Simulation summary

dimerized Si(100) (2×1) carrying 3.4 I atoms/nm² on former H sites of an adlayer of one H per dimer atom, recoil ejection of SiI from the surface, kick along the outward normal to the group SiI as a whole, which has 3 Si-Si bonds to the surface and whose Si lies 2.27 Å below the highest atom, 1.18 nm² cell at 0 K, one trajectory after a recoil of 31.27 eV, the departing fragment being the kicked atoms with any ligands that hung on them, less any that have broken away / r²SCAN molecular dynamics / normal kinetic energy of the departing fragment at 8.52 fs: 30.29 eV / normal kinetic energy of the departing fragment at 17.23 fs: 28.16 eV / normal kinetic energy of the departing fragment at 26.04 fs: 25.91 eV / normal kinetic energy of the departing fragment at 34.98 fs: 24.58 eV / normal kinetic energy of the departing fragment at 44.04 fs: 23.51 eV / normal kinetic energy of the departing fragment at 53.25 fs: 22.66 eV
amorphous HfO2 with 6.7 OH per nm², then modified (added HCl: 3.3 per nm²), recoil ejection of HfCl(OH2) from the surface, kick along the outward normal to the group fragment of 1 Hf, 1 Cl, 1 O and 2 H as a whole, which has 5 Hf-O bonds to the surface and whose Hf lies 2.37 Å below the highest atom, 1.19 nm² cell at 0 K, one trajectory after a recoil of 11.6 eV, the departing fragment being the kicked atoms with any ligands that hung on them, less any that have broken away / r²SCAN molecular dynamics (remark: may be off, as the trajectory didn't conserve energy well; a learned potential made the glass) / normal kinetic energy of the departing fragment at 17.8 fs: 9.47 eV / normal kinetic energy of the departing fragment at 37.3 fs: 6.20 eV / normal kinetic energy of the departing fragment at 61.3 fs: 3.54 eV / normal kinetic energy of the departing fragment at 94.3 fs: 2.20 eV / normal kinetic energy of the departing fragment at 140.8 fs: 0.89 eV / normal kinetic energy of the departing fragment at 206.8 fs: 0.66 eV